Simulation summary

| Compound | Symmetry | System | Functional | Remark | Result |
|---|---|---|---|---|---|
| rhombohedral La₂SnBr₂ | R3̄m, #166 | -2% isotropic strain within the (0001) plane | HSE06+D3 | - | calculated electronic band gap 0.36 eV |
| tetragonal CaCuSb₂ | P4/nmm, #129 | - | PET-OMat-S (machine-learned potential) | - | atomic volume 24.0 A^3/atom |
| trigonal RbInBiH | P3m1, #156 | constrained to the RbGaBiH lattice | MACE-MPA-0 (machine-learned potential) | - | compression modulus 35 GPa |
| tetragonal In₂BiSe | P4/mmm, #123 | - | hybrid DFT (HSE06) | - | atomic volume 27.8 A^3/atom |
| TiTaFeCo | F-43m | - | MACE-MPA-0 (machine-learned potential) | - | modulus of rigidity (Hill average) 52.92 GPa; Young's modulus E in the Hill approximation 144.7 GPa; stiffness matrix element C11 240.1 GPa; stiffness matrix element C12 152.3 GPa; stiffness matrix element C44 59.96 GPa; Poisson's ratio νH in the Hill approximation 0.367 |
| monoclinic C₂HgN₂Se₂ | P2₁/c, #14 | - | mTASK | - | calculated minimum vertical band gap 3.312 eV |
| cubic WMo₁₅ | Pm3̄m, #221 | - | hybrid DFT (HSE06) | - | N(E) within ~0.4 eV of EF 0.478 states/eV per atom; modulus of rigidity (Hill average) 141.2 GPa; Young's modulus E in the Hill approximation 365.3 GPa; stiffness matrix element C11 532.0 GPa; stiffness matrix element C12 177.0 GPa; stiffness matrix element C44 121.0 GPa |
| triclinic C₁₆H₄Cl₄N₄ | P1̄, #2 | P = 2 GPa | SG4 | - | effective mass of electrons 2.16 m_e |
| NbPd2 | Immm | - | PET-OMat-S (machine-learned potential) | - | modulus of rigidity (Hill average) 72.08 GPa; Young's modulus E in the Hill approximation 191.1 GPa; Poisson's ratio νH in the Hill approximation 0.325; longitudinal acoustic velocity (polycrystalline average) 5.128 km s⁻¹; speed of sound (shear waves, polycrystal) 2.610 km s⁻¹; Debye temperature (elastic) 345.6 K |
| monoclinic C₂As₄O₄Se₃ | C2/c, #15 | - | r2SCAN+D3(BJ) | - | atomic volume 20.7 A^3/atom |
| AgSmS2 | R-3m | - | DFT (PBEsol) | - | E_form -1.21 eV/atom |
| cubic Cs₂LiAlH₆ | Fm3̄m, #225 | - | DSH | - | E_onset (α = 10 μm⁻¹) 6.001 eV; reflectance at 589 nm 8.946 %; refractive index at 589 nm 1.853; optical extinction coefficient at a wavelength of 589 nm 0.000; refractive index at 193 nm 2.828; optical extinction coefficient at a wavelength of 193 nm 0.761 |
| monoclinic Mg₂Hf₂Pt₄SbAs₃ | C2, #5 | -2.4% isotropic strain within the (001) plane | SevenNet-l3i5 (machine-learned potential) | - | atomic volume 19.8 A^3/atom |
| Ti6Sn2As | P-62m | - | HSEsol | - | N(E) within ~0.2 eV of EF 0.334 states/eV per atom |
| Zr3TiSe2Te6 | P2/m | - | mBEEF | - | N(E) within ~0.4 eV of EF 0.290 states/eV per atom |
| tetragonal Zn₂OS | I4̄2d, #122 | - | DFT (r2SCAN) | - | unit cell dimension a 4.962 Å; c 9.922 Å; calculated density 4.862 g cm⁻³; average nearest-neighbor distance 2.082 Å |
| rhombohedral BaLiZnAl | R3m, #160 | - | SevenNet-0 (machine-learned potential) | - | E_form -0.24 eV/atom |
| trigonal LuInCr₂O₈ | P3̄m1, #164 | - | DFT (r2SCAN) | - | stiffness matrix element C13 11.57 GPa; stiffness matrix element C33 24.41 GPa; stiffness matrix element C44 15.84 GPa; Poisson's ratio νH in the Hill approximation 0.250; longitudinal acoustic velocity (polycrystalline average) 3.447 km s⁻¹; speed of sound (shear waves, polycrystal) 1.990 km s⁻¹ |
| tetragonal Cs₃InF₆ | I4/mmm, #139 | - | DFT (LDA) | - | calculated minimum vertical band gap 5.284 eV |
| monoclinic Co₃GaAl₂In | C2/m, #12 | - | DFT (LDA) | - | N(E) within ~0.2 eV of EF 0.662 states/eV per atom; electron spin polarization in an energy window around EF -8.52 %; largest on-site spin moment 0.193 Bohr magnetons |
| tetragonal GdMnRuGe₂ | I4̄m2, #119 | - | DFT (PBEsol) | not the ground state | calculated density 8.970 g cm⁻³; average nearest-neighbor distance 2.565 Å; unit cell dimension a 4.009 Å; c 10.56 Å; average distance from the Gd site to its 16 nearest neighbors 3.210 Å |
| LiNbO3-type magnesium titanium trioxide | - | +1% isotropic strain within the (0001) plane | rigid-ion Morse (force field) | - | strain energy 2.410 meV per atom; average of the two in-plane principal stresses (tension taken as positive) 3.736 GPa |
| hexagonal WTiS₄ | P6̄m2, #187 | - | r2SCAN+D3(BJ) | without LO-TO splitting | highest optical phonon frequency at Γ 431 cm⁻¹ |
| monoclinic C₄H₅ClN₂O₄ | P2₁/c, #14 | P = 4.5 GPa | revPBE0 | - | calculated minimum vertical band gap 5.647 eV |
| YbPd3B2 | P6/mmm | - | SG4 | - | atomic volume 13.3 A^3/atom |
| orthorhombic Pt₅Al₇ | Amm2, #38 | - | DFT (r2SCAN) | - | atomic volume 15.0 A^3/atom |
| orthorhombic Zr₃Ni₄Si₃Ge | Imm2, #44 | - | optB86b-vdW | - | N(E) within ~0.4 eV of EF 0.415 states/eV per atom |
| monoclinic K₄Ag₃AuZr₂S₈ | C2, #5 | uniaxial [001] strain of +0.8% | DFT (PBEsol) | - | unit cell dimension a 11.82 Å; unit-cell edge length b 11.88 Å; c 7.176 Å; calculated density 4.059 g cm⁻³; average nearest-neighbor distance 2.659 Å; shortest bond length from S to its first coordination sphere 2.417 Å |
| Sn3HfS3Se5 | P3m1 | - | DFT (LDA) | - | E_onset (α = 10 μm⁻¹) 1.621 eV; reflectance at 589 nm 40.65 %; refractive index at 589 nm 4.138; optical extinction coefficient at a wavelength of 589 nm 1.219; refractive index at 193 nm 1.548; optical extinction coefficient at a wavelength of 193 nm 2.571 |
| rhombohedral Au₃CoSn₃ | R3̄, #148 | - | rev-vdW-DF2 | - | net magnetic moment μ 0.18 μB/atom |
| tetragonal Ti₄PtGa | I422, #97 | constrained to the Zr₄PtGa lattice | PBEsol+DMFT | - | largest persistent d-electron local moment in the paramagnet 0.451 Bohr magnetons; max. d-shell μ_inst 1.714 Bohr magnetons; quasiparticle mass enhancement 1.378 |
| monoclinic C₃₁H₁₉N₃ | Cc, #9 | -0.5% isotropic strain within the (001) plane | optB88-vdW | - | calculated electronic band gap 2.24 eV |